Calculated properties

monoclinic C<sub>6</sub>H<sub>5</sub>OF (space group P2<sub>1</sub>)
functional: HSE06
theoretical VBM–CBM gap: 4.93 eV

orthorhombic CrAgF<sub>4</sub> (space group Cmmm)
functional: HSE06
theoretical VBM–CBM gap: 3.86 eV